Simulation summary

Within harmonic transition-state theory on r2SCAN+rVV10//rev-vdW-DF2, the reaction Ta((CH3)3CN)(N(CH3)2)2(NH)* → Ta((CH3)3CN)(N(CH3)2)(NH)* + N(CH3)2* on N-terminated ε-TaN(10-11) (remark: the same calculation in rev-vdW-DF2 missed its lab check on barriers) is found to have a base-10 logarithm of the forward reaction rate constant in s⁻¹ at 200 °C of 6.5, a base-10 logarithm of the forward reaction rate constant in s⁻¹ at 300 °C of 7.4, a base-10 logarithm of the forward reaction rate constant in s⁻¹ at 400 °C of 8.1 and a 300 °C reverse rate constant per site at unit coverages, log10(k/s⁻¹) of -5.6. Pca2_1 HfO2:Mg with 3.12% Mg on the cation sublattice and 1.56% compensating plus 3.12% uncompensated V_O on the O sublattice (stress-free, one quasi-random Hf31MgO61 cell) was studied in r2SCAN+rVV10, where its Born effective charge Z* of Mg (average) equals 2.39 e, its Born effective charge Z* of Hf (average) equals 5.08 e and its Born effective charge Z* of O (average) equals -2.62 e. Within r2SCAN+rVV10//rev-vdW-DF2, H loss from Si2H6* to give SiH3SiH2* and H* on the Si-terminated (112) facet of tetragonal-phase MoSi2 already carrying 5.6 I adatoms per nm² (1.24 nm² cell) (remark: the same calculation in rev-vdW-DF2 missed its lab check on clean surfaces' barriers; the surface itself rearranges; the barrier may be far too high, as the path may not begin at the reactant's lowest pose; the layer rearranges into a higher form than its reference, and a lower one may exist; the search may have missed a lower arrangement of the layer) is found to have an activation barrier relative to the adsorbed reactant of 0.70 eV. Within optB88-vdW//rev-vdW-DF2, HCHO adsorbed on the (0001) face of ruthenium already covered with 1.9 cyclopentadienyl ligands per square nanometer (1.59 nm² cell) (remark: the same calculation in rev-vdW-DF2 missed its lab check on clean surfaces) is found to have an E_ads (negative if bound) of -1.31 eV. a dangling bond of Si3≡Si• type near the Si(001)/Al2O3 interface (0.5 Å into the Si from interface 2, the lower (001) face of Si against Al2O3, total charge +1, reaction: Si-H → bare Si + H in a nearby bond) was studied in DFT (r2SCAN) (remark: one path at one site in one model; the same calculation in HSE06 missed its lab check), where its Ea,rev equals 0.65 eV. Within DFT (LDA), Al-doped polar orthorhombic ZrO2 (Pca2₁) with Al on 6.25% of cation sites, compensating vacancies on 1.56% of O sites, and the dopants filling adjacent cation planes normal to b in turn (stress-free, Zr30Al2O63 cell, uniform polarization reversal through the tetragonal structure) (remark: the same calculation in r2SCAN+rVV10 missed its lab check; real films switch at far lower fields) is found to have an intrinsic Ec from the steepest slope of the path (forward) of 8.7 MV/cm and a backward intrinsic coercive field (maximum-slope estimate from the switching path) of 10.4 MV/cm. a-SiO2 with one OH per six Si and one extra Ga atom (charge 0, mean over cells' lowest sites) was studied in DFT (r2SCAN) (remark: the glass is a bond-switching model), where its Ga Bader charge equals 1.10 e and its total magnetisation equals 1 Bohr magnetons. SiH(NMe2)3 adsorbed on bare Cu(100) (coverage 0.99 per nm², intact) was studied in r2SCAN+rVV10, where its net QTAIM charge of the adsorbate equals 0.01 e and its ΔΦ equals -1.83 eV. Within hybrid DFT (HSE06), Y on Al's site next to a vacancy of Al in α-Al2O3 (space group R-3c) (charge 0, spin 1/2, about C1 symmetry, nucleus: Al with 6 O at 1.83 to 1.98 Å, 1.98 Å from the atom with the most spin) (remark: a lower, rearranged state exists; the isotropic part lacks core polarization) is found to have a ²⁷Al principal hyperfine constant Aii (smallest in magnitude) of -10.3 MHz, an intermediate-magnitude principal value of the ²⁷Al hyperfine tensor of -13.2 MHz and a principal ²⁷Al hyperfine coupling of largest magnitude of -13.3 MHz. The complex formed by a F interstitial defect and a monovacancy in diamond-cubic germanium (at the measured lattice, charge -1, spin 1, about Cs symmetry, nucleus: F with 1 Ge at 1.81 Å, part of the defect, 2.73 Å from the atom with the most spin) was studied in PBEsol on HSE06 geometries (remark: the ground state is unsure; probably depends on the cell's size; not a gapped ground state in this method; in a test radical the isotropic part was over 25% off the all-electron value), where its ¹⁹F isotropic hfc constant equals 45.2 MHz and its anisotropic ¹⁹F hyperfine constant b (A∥ = a + 2b) equals -6.18 MHz. BHBr2* → BBr2* + H* on W(110) was studied in optB88-vdW//rev-vdW-DF2 (remark: not checked against measurements), where its energy change of the surface reaction, each species adsorbed on its own equals -0.02 eV. Within DFT-PBEsol, the band of the Si-O stretch of OH bonded to Si (2 modes per cell) at the reacting site after the step Hf-O-H* + SiH(NMe2)3 → Hf-O-SiH(NMe2)2* + HNMe2 (earlier: HfCl4 binds at O-H and loses Cl as HCl, then H2O replaces the grafted group's Cl with OH, releasing HCl (three times)) on hydroxylated α-cristobalite SiO2(101) (single silanols, 4.9 OH/nm²) (1.6 nm² cell) (remark: not checked against measurements; the product may have lower forms) is found to have an IR band intensity per simulation cell (electric field along the surface normal) of 82 km/mol. Within r2SCAN+rVV10, a short-circuited Ir(111)/wurtzite Al0.86Sc0.14N(0001)/Ir(111) capacitor (8 cation planes thick, ordered alloy with zigzag chains of the rarer cation, fcc Ir strained to fit the film, abrupt single-domain model, planes counted from the interface that the polarization points away from) (remark: not checked against measurements) is found to have a local density of states at the Fermi energy in cation plane 7 of 0.0075 per eV per cation and a local density of states at the Fermi energy in cation plane 8 of 0.021 per eV per cation. Within DFT (r2SCAN), self-trapped holes (a peroxide at charge +2) in amorphous Ga-Zn oxide (Ga:Zn = 1:2) (remark: a learned potential made the glass; not checked against measurements, and a related check on crystals missed) is found to have an inter-site SD of the +2/0 charge transition level (CTL) for sites at the top of the VB of 0.24 eV and a s.d. across sites at the valence band maximum of the transition energy level ε(+2/0), with the VBM as the energy zero of 0.26 eV. A Ga atom (bonded to 4 O at 1.82 to 1.88 Å) (the higher in coupling of 2 such) in amorphous gallium zinc oxide with an atomic Ga:Zn ratio of 1:5 (defect-free, quenched sample 7) was studied in r2SCAN with semicore states (remark: such values missed their lab check; a learned potential made the glass), where its C_Q (e²qQ/h) of ⁷¹Ga equals 14.6 MHz. Within DFT (r2SCAN), a zirconium–oxygen divacancy in zircon (ZrSiO4) (charge 0, atom: O with 1 O at 1.49 Å and 1 Si at 1.70 Å, 1.9 Å from the defect) is found to have a ground-state Bader charge of O of -0.79 e and a shift in the QTAIM atomic charge of O from its value in the defect-free crystal of 0.69 e. An O atom (neighbours Ga at 1.85 Å (which has 4 O), In at 2.12 Å (5 O), In at 2.12 Å (4 O); 3.14 Å from the defect) at an O vacancy holding one H (charge +1; as H on metal; the missing O was bonded to 2 In and 1 Ga; nearest metals Ga at 1.9 Å, In at 2.3 Å, In at 2.3 Å, Zn at 3.0 Å and In at 3.7 Å) in amorphous 1:2:1 indium-gallium-zinc oxide was studied in r2SCAN ΔSCF (remark: not checked against measurements; a learned potential made the glass; without the cell's charged background, about 0.2 eV higher per unit of positive charge), where its EB(O 1s) − ⟨EB(O 1s, defect-free film)⟩ equals 0.04 eV. Within RPBE//rev-vdW-DF2, CH3 on NiAl(110) with mixed Al/Ni termination and a dmap precoverage of 2.4 per nm² (1.64 nm² cell, dmap: 1-dimethylamino-2-propoxide) (remark: the same calculation in rev-vdW-DF2 missed its lab check on clean surfaces; the layer rearranges into a lower form than its reference) is found to have an E_ads (negative if bound) of -0.74 eV. Within r2SCAN with semicore states, an O atom (bonded to 2 Ga and 2 Zn at 1.86 to 2.10 Å) in amorphous gallium zinc oxide with an atomic Ga:Zn ratio of 1:1 (defect-free, quenched sample 7) (remark: such values missed their lab check; a learned potential made the glass; the sign means little, as η is near 1) is found to have a nuclear quadrupole coupling constant C_Q of ¹⁷O of -2.24 MHz. Y/Nb co-substituted Pca2₁ HfO2 (Y on 6.25% of cation sites, Nb on 6.25% of cation sites) ((001) film at +2% biaxial strain, one quasi-random Hf28Y2Nb2O64 cell, uniform polarization reversal with the polar and spacer layers swapping roles) was studied in r2SCAN+rVV10, where its average anion displacement during polarization switching, measured against the cations equals 0.521 Å and its path-averaged effective charge of an anion equals -1.87 e. An O atom (neighbours Ga at 1.94 Å (which has 5 O), In at 2.05 Å (4 O), In at 2.17 Å (6 O), In at 2.34 Å (6 O)) in amorphous 2:2:1 indium-gallium-zinc oxide (defect-free, quenched sample 7, 1 eV broadening, energy scale calibrated to ZnO's measured peak) was studied in LAK with a full core hole on r2SCAN geometries (remark: such values missed their lab check; a learned potential made the glass), where its E_onset (O K-edge, σ = 0.25 Mb) equals 531.62 eV, its O K-edge XAS centroid (528–548 eV) equals 538.40 eV, its O K-edge XAS peak position (1st of 2 peaks) equals 534.2 eV and its O K-edge photoabsorption peak location (no. 2 of 2) equals 538.0 eV. Within r2SCAN+rVV10, Ru substituting for Te in free-standing monolayer 2H-MoTe2 (remark: such values missed their lab check) is found to have a (0/1+) thermodynamic transition level above the valence band edge of -0.07 eV, a (0/1+) thermodynamic transition level below the conduction band edge of 1.25 eV, a CTL (+1/0) w.r.t. vacuum of -5.15 eV, a (1−/0) thermodynamic transition level above the valence band edge of 0.81 eV, a (1−/0) thermodynamic transition level below the conduction band edge of 0.37 eV and a CTL (0/-1) w.r.t. vacuum of -4.27 eV. An O atom (in a molecule with no bond to the surface; bonded to C; one of 6 alike) of intact adsorbed Mo(CO)6 on amorphous HfO2 surface at a coverage of 6.7 OH per nm² (coverage 0.84 per nm²) was studied in HSE06 ΔSCF on r2SCAN+rVV10 geometries (remark: its lab check passed, but had no case like this; one small patch, and a learned potential made the glass), where its binding energy Eb of the oxygen 1s level with respect to the vacuum level of the surface without adsorbates (calibrated to one measured line) equals 538.80 eV and its O 1s CLS relative to the substrate component equals 4.45 eV. Within DFT (r2SCAN), an In atom (bonded to 5 O; 3.67 Å from the defect) at interstitial H (charge +1; as a hydroxyl; nearest metals Zn at 2.2 Å, In at 2.5 Å, In at 2.7 Å, Zn at 2.8 Å and Zn at 2.9 Å) in amorphous indium zinc oxide with an atomic In:Zn ratio of 1:2 (remark: such values missed their lab check, which had only other elements; a learned potential made the glass) is found to have a quadrupole coupling constant C_Q of ¹¹⁵In of -169 MHz and an electric-field-gradient (EFG) asymmetry η of 0.81.